With optB86b-vdW on r2SCAN geometries, we obtain for Ga impurity in tetragonal Nb₄N₃ (space group I4/mmm) (rich limits set by the pure elements or spontaneous vacancies, ignoring other compounds) (remark: the same calculation in r2SCAN missed its lab check) an equilibrium Ea for Nb-vacancy-assisted diffusion from the ground-state site, Nb-rich of 5.22 eV and an equilibrium activation energy Q for diffusion via Nb vacancies in the N-rich limit, measured from its lowest-energy site of 3.21 eV. With RPBE on r2SCAN geometries, we obtain for dissolved Ta in NbN (space group P-6m2) (rich limits set by the pure elements or spontaneous vacancies, ignoring other compounds) (remark: the same calculation in r2SCAN missed its lab check) an equilibrium Ea for Nb-vacancy-assisted diffusion from the ground-state site, Nb-rich of 6.07 eV and an equilibrium activation energy Q for diffusion via Nb vacancies in the N-rich limit, measured from its lowest-energy site of 4.16 eV. With RPBE on r2SCAN geometries, we obtain for Os impurity in trigonal diniobium nitride (Nb₂N) (space group P3̄1m) (rich limits set by the pure elements or spontaneous vacancies, ignoring other compounds) (remark: the same calculation in r2SCAN missed its lab check) an equilibrium Ea for Nb-vacancy-assisted diffusion from the ground-state site, Nb-rich of 5.09 eV and an equilibrium activation energy Q for diffusion via Nb vacancies in the N-rich limit, measured from its lowest-energy site of 3.87 eV.